Simulation summary

Q: What does RPBE at r²SCAN's lattice give for phosphorus at the silicon position next to fluorine at the oxygen position in sinoite (N$_2$OSi$_2$) (defect charge 0, C1 point symmetry)?
A: The F–Si bond length at the defect is 1.599 Å.